Simulation summary

Crystal & System & Method & Remark & Result \\
\hline
3C-SiC (F-43m) with P on 3.12% of the C sites (1.5×10²¹ cm⁻³) & periodic array of neutral dopants, at the undoped r2SCAN lattice, no spin-orbit coupling & LAK on r2SCAN geometries & not checked against measurements & calculated band gap of the undoped host 2.134 eV \\
bulk GaAs (F-43m) in which 3.7% of the gallium sites are occupied by magnesium (impurity density 8.1×10²⁰ cm⁻³) & periodic array of neutral dopants, at the undoped r2SCAN lattice, no spin-orbit coupling & LAK on r2SCAN geometries & not checked against measurements & calculated band gap of the undoped host 1.412 eV \\
Ga-site-doped InGaZnO4 (R3m, Sn/(Sn + Ga) = 6.25 at.%, N_Sn = 7.7×10²⁰ cm⁻³) & crystal with Ga and Zn in separate layers, periodic array of neutral dopants, at the undoped r2SCAN lattice, no spin-orbit coupling & DFT (r2SCAN) & not checked against measurements & calculated band gap of the undoped host 1.746 eV \\
bulk GaAs (F-43m) in which 3.7% of the gallium sites are occupied by beryllium (impurity density 8.1×10²⁰ cm⁻³) & periodic array of neutral dopants, at the undoped r2SCAN lattice, no spin-orbit coupling & LAK on r2SCAN geometries & not checked against measurements & calculated band gap of the undoped host 1.412 eV \\
bulk GaAs (F-43m) in which 1.56% of the arsenic sites are occupied by oxygen (impurity density 3.4×10²⁰ cm⁻³) & periodic array of neutral dopants, at the undoped r2SCAN lattice, no spin-orbit coupling & DFT (r2SCAN) & not checked against measurements & calculated band gap of the undoped host 0.925 eV \\
P63mc ZnO containing 1.2×10²¹ cm⁻³ of La_Zn substitutional defects (2.78% of Zn sites) & periodic array of neutral dopants, at the undoped r2SCAN lattice, no spin-orbit coupling & LAK on r2SCAN geometries & not checked against measurements & calculated band gap of the undoped host 1.465 eV \\
SiGe (F-43m) with Al on 6.25% of the Si sites (1.5×10²¹ cm⁻³) & ordered alloy, periodic array of neutral dopants, at the undoped r2SCAN lattice, no spin-orbit coupling & LAK on r2SCAN geometries & not checked against measurements & calculated band gap of the undoped host 1.112 eV \\
2H-MoSe2 (P63/mmc) with 12.5% of the Mo atoms replaced by Nb (2.0×10²¹ cm⁻³) & bulk layered crystal, periodic array of neutral dopants, at the undoped r2SCAN+rVV10 lattice, no spin-orbit coupling & r2SCAN on r2SCAN+rVV10 geometries & not checked against measurements & calculated band gap of the undoped host 0.998 eV \\
Si3Ge in the P-4m2 structure with 4.17% Bi occupancy of the Si sublattice (1.5×10²¹ cm⁻³) & ordered alloy, periodic array of neutral dopants, site beside 2 Si and 2 Ge, at the undoped r2SCAN lattice, site symmetry mm2, no spin-orbit coupling & LAK on r2SCAN geometries & not checked against measurements & calculated band gap of the undoped host 0.929 eV \\
gallium-doped silicon (Fd-3m) with a substitutional dopant concentration of 3.9×10²⁰ cm⁻³ (0.781 at.%) & periodic array of neutral dopants, at the undoped r2SCAN lattice, no spin-orbit coupling & LAK on r2SCAN geometries & not checked against measurements & calculated band gap of the undoped host 1.136 eV \\
bulk InAs (F-43m) in which 3.12% of the indium sites are occupied by zinc (impurity density 5.6×10²⁰ cm⁻³) & periodic array of neutral dopants, at the undoped r2SCAN+rVV10 lattice, no spin-orbit coupling & TASK on r2SCAN geometries & not checked against measurements & calculated band gap of the undoped host 0.673 eV \\
N-doped SiGe (F-43m, 6.25% of Si sites substituted, 1.5×10²¹ cm⁻³) & ordered alloy, periodic array of neutral dopants, at the undoped r2SCAN lattice, no spin-orbit coupling & LAK on r2SCAN geometries & not checked against measurements & calculated band gap of the undoped host 1.112 eV \\
Si3Ge (P-4m2) with In on 12.5% of the Ge sites (1.5×10²¹ cm⁻³) & ordered alloy, periodic array of neutral dopants, at the undoped r2SCAN lattice, no spin-orbit coupling & LAK on r2SCAN geometries & not checked against measurements & calculated band gap of the undoped host 0.929 eV \\
4H-SiC:Sb (P63mc, [Sb] = 3.0×10²¹ cm⁻³, 6.25% of C sites) & periodic array of neutral dopants, site beside 4 Si (hexagonal), at the undoped r2SCAN lattice, site symmetry 3m, no spin-orbit coupling & HSE06 on r2SCAN geometries & not checked against measurements & calculated band gap of the undoped host 3.137 eV \\
Si3Ge (P-4m2) with In on 4.17% of the Si sites (1.5×10²¹ cm⁻³) & ordered alloy, periodic array of neutral dopants, site beside 2 Si and 2 Ge, at the undoped r2SCAN lattice, site symmetry mm2, no spin-orbit coupling & HSE06 on r2SCAN geometries & not checked against measurements & calculated band gap of the undoped host 0.905 eV \\
cubic In2O3 (Ia-3) doped with 1.9×10²¹ cm⁻³ Zr (6.25% of the In sites) & periodic array of neutral dopants, site beside 6 O, at the undoped r2SCAN lattice, site symmetry 2, no spin-orbit coupling & HSE06 on r2SCAN geometries & not checked against measurements & calculated band gap of the undoped host 2.587 eV \\
C-doped GaAs (F-43m, 6.25% of As sites substituted, 1.4×10²¹ cm⁻³) & periodic array of neutral dopants, at the undoped r2SCAN lattice, no spin-orbit coupling & DFT (r2SCAN) & not checked against measurements & calculated band gap of the undoped host 0.925 eV \\
3C-SiC (F-43m) with P on 1.56% of the C sites (7.6×10²⁰ cm⁻³) & periodic array of neutral dopants, at the undoped r2SCAN lattice, no spin-orbit coupling & DFT (r2SCAN) & not checked against measurements & calculated band gap of the undoped host 1.720 eV \\
W-doped SnO2 (P42/mnm, 2.08% of Sn sites substituted, 5.7×10²⁰ cm⁻³) & periodic array of neutral dopants, at the undoped r2SCAN lattice, no spin-orbit coupling & DFT (r2SCAN) & not checked against measurements & calculated band gap of the undoped host 1.787 eV \\
Sb-substituted InGaZnO4 (R3m, 25% of the In sublattice, 3.1×10²¹ cm⁻³) & crystal with Ga and Zn in separate layers, periodic array of neutral dopants, at the undoped r2SCAN lattice, no spin-orbit coupling & LAK on r2SCAN geometries & not checked against measurements & calculated band gap of the undoped host 1.981 eV; calculated gap between the doped cell's filled and empty bands (at the sampled k-points) 1.111 eV \\
ZnO (P63mc) with Lu on 6.25% of the Zn sites (2.6×10²¹ cm⁻³) & periodic array of neutral dopants, at the undoped r2SCAN lattice, no spin-orbit coupling & LAK on r2SCAN geometries & not checked against measurements & calculated band gap of the undoped host 1.464 eV \\
P63mc GaN containing 2.7×10²¹ cm⁻³ of Zn_Ga substitutional defects (6.25% of Ga sites) & periodic array of neutral dopants, at the undoped r2SCAN lattice, no spin-orbit coupling & LAK on r2SCAN geometries & not checked against measurements & calculated band gap of the undoped host 2.704 eV \\
P63mc ZnO containing 1.2×10²¹ cm⁻³ of Ta_Zn substitutional defects (2.78% of Zn sites) & periodic array of neutral dopants, at the undoped r2SCAN lattice, site symmetry 3m, no spin-orbit coupling & HSE06 on r2SCAN geometries & not checked against measurements & calculated band gap of the undoped host 2.514 eV \\
indium-doped silicon (Fd-3m) with a substitutional dopant concentration of 9.2×10²⁰ cm⁻³ (1.85 at.%) & periodic array of neutral dopants, at the undoped r2SCAN lattice, no spin-orbit coupling & LAK on r2SCAN geometries & not checked against measurements & calculated band gap of the undoped host 1.136 eV \\